compound, space group, system, method, result
CsLiTe2, "P6_3/mmc, No. 194", -, HSE06, theoretical lowest direct bandgap 0.779 eV
vacancy-ordered double perovskite cesium hexachloroplatinate, -, -0.5% [111] uniaxial strain, WC, harmonic average of the effective mass of holes over crystal directions 3.328 m₀